Simulation summary

According to DFT-r2SCAN, tetragonal GaCoCa (space group P4/nmm) has a fastest spin-wave speed of 84 km s⁻¹.
At the DFT-r2SCAN level, orthorhombic Fe2GeS4 (space group Pnma) shows a fastest spin-wave speed of 12 km s⁻¹ and a minimum magnon velocity v_min of 2.3 km s⁻¹.